DFT results

1. H interstitial in low-density amorphous InGaZnO$_4$ (4.75 g/cm³), total charge -1, r(Ga–H) = 1.55 Å, r(H···O) = 2.73 Å to the nearest O: DFT (r2SCAN) (remark: a learned potential made the glass; this method's wavenumbers just missed their lab check) highest harmonic wavenumber of H 1958 cm-1, Bader charge of H -0.39 e